{"compound": "wurtzite AlN", "system": "S–vacancy complex (S_N–V_Al), charge -1, spin 1/2, about C1 symmetry, nucleus: Al with 4 N at 1.87 to 1.90 Å, 1.87 Å from the atom with the most spin", "method": "HSE06", "remark": "the isotropic part lacks core polarization", "isotropic ²⁷Al hyperfine coupling a [MHz]": -29.3, "axial ²⁷Al hyperfine coupling b (A∥ = a + 2b) [MHz]": 1.32}
{"compound": "α-Al2O3", "system": "Ga–La complex (Ga_Al–La_Al), charge +1, spin 1/2, about C1 symmetry, nucleus: Al with 6 O at 1.85 to 1.98 Å, 1.87 Å from the atom with the most spin", "method": "r2SCAN on HSE06 geometries", "remark": "the isotropic part lacks core polarization", "isotropic ²⁷Al hyperfine coupling a [MHz]": -12.1, "axial ²⁷Al hyperfine coupling b (A∥ = a + 2b) [MHz]": 0.64}